{"formula": "3C-SiC", "sg": "F-43m", "case": "Ir on the C site, q = +1, no scattering by free electrons or holes", "xc": "PBEsol (partly with r2SCAN force constants) + T-matrix and Boltzmann transport", "remark": "the same calculation in r2SCAN missed its lab check on dopants that give free carriers; the defect's scattering is probably a little low; from a small supercell, whose images affect the defect strongly", "defect concentration for a 10% reduction in lattice thermal conductivity at 300 K [per cm³]": 2.9e+18, "defect concentration for a 50% reduction in lattice thermal conductivity at 300 K [per cm³]": 4e+19}
{"formula": "diamond (C)", "case": "substitutional Te, q = +2, no scattering by free electrons or holes", "xc": "HSE06 (partly with r2SCAN force constants) + T-matrix and Boltzmann transport", "remark": "the same calculation in r2SCAN missed its lab check on dopants that give free carriers; from a small supercell, whose images affect the defect strongly", "defect concentration for a 10% reduction in lattice thermal conductivity at 300 K [per cm³]": 9.9e+17, "defect concentration for a 50% reduction in lattice thermal conductivity at 300 K [per cm³]": 1.6e+19}